Computed values

HSE06 predicts that F on O's site next to Si on La's site in hexagonal La2O3 [P-3m1] (charge +1, spin 1/2, on the O site with 6 La at a mean 2.73 Å, about C1 symmetry, nucleus: O with 4 La at 2.32 to 2.43 Å, 4.57 Å from the atom with the most spin) (remark: this charge is never the stable one; the cell is far too small for this state) has an oxygen-17 hyperfine interaction tensor eigenvalue closest to zero of 1.53 MHz, an intermediate-magnitude principal value of the ¹⁷O hyperfine tensor of 1.76 MHz, a largest-magnitude principal value of the ¹⁷O hyperfine tensor of -11.2 MHz and a core-polarization contribution to the ¹⁷O isotropic hyperfine coupling constant of 3.04 MHz.
HSE06 gives the Ta-Y pair (Ta(Zr)–Y(Zr)) in monoclinic ZrO2 [P21/c] (charge +1, spin 1/2, about C1 symmetry, nucleus: O with 3 Zr at 2.06 to 2.16 Å, 2.69 Å from the atom with the most spin) an oxygen-17 hyperfine interaction tensor eigenvalue closest to zero of 1.68 MHz, an intermediate-magnitude principal value of the ¹⁷O hyperfine tensor of 2.07 MHz, a largest-magnitude principal value of the ¹⁷O hyperfine tensor of -11.7 MHz and a core-polarization contribution to the ¹⁷O isotropic hyperfine coupling constant of 3.69 MHz.
HSE06 gives a Ta atom occupying a Hf lattice site in polar orthorhombic HfO2 [Pca21] (charge -1, spin 1, about C1 symmetry, nucleus: O with 2 Hf at 2.01 to 2.07 Å and 1 Ta at 2.18 Å, 2.18 Å from the atom with the most spin) (remark: the electron may be partly the host's own) an oxygen-17 hyperfine interaction tensor eigenvalue closest to zero of 0.61 MHz, an intermediate-magnitude principal value of the ¹⁷O hyperfine tensor of -1.61 MHz, a largest-magnitude principal value of the ¹⁷O hyperfine tensor of 3.82 MHz and a core-polarization contribution to the ¹⁷O isotropic hyperfine coupling constant of 0.67 MHz.
HSE06 predicts that the N-Ti pair (N(O)–Ti(Hf)) in hafnon (HfSiO4) (charge 0, spin 1/2, about Cs symmetry, nucleus: O with 1 Si at 1.63 Å and 2 Hf at 2.11 to 2.28 Å, 2.86 Å from the atom with the most spin, mean of 2 alike) has an oxygen-17 hyperfine interaction tensor eigenvalue closest to zero of -3.04 MHz, an intermediate-magnitude principal value of the ¹⁷O hyperfine tensor of -3.13 MHz, a largest-magnitude principal value of the ¹⁷O hyperfine tensor of -12.5 MHz and a core-polarization contribution to the ¹⁷O isotropic hyperfine coupling constant of 2.29 MHz.